Crystal & Space group & Case & Functional & Result \\
\hline
Al$_3$As$_2$Sb & I-4m2, tetragonal & +1.5% uniaxial strain along [001], other dimensions held & r2SCAN+D3(BJ) & hole effective mass m$_h$* harmonically averaged over directions 0.236 m_e \\
Ge$_2$ZrNbO$_6$ & P4/mmm, tetragonal & - & SevenNet-l3i5 (machine-learned potential) & V/N 14 Å³/atom \\
CaZrTa2O8 & C2 & - & MACE-MPA-0 (machine-learned potential) & Hill-averaged shear modulus G$_H$ 62.26 GPa; Young's modulus (Voigt–Reuss–Hill average) 164.5 GPa \\
Al$_3$ScN$_4$ & Cm, monoclinic & Cm order with 46% unlike pairs & PBEsol & calculated E$_{gap}$ 3.6 eV \\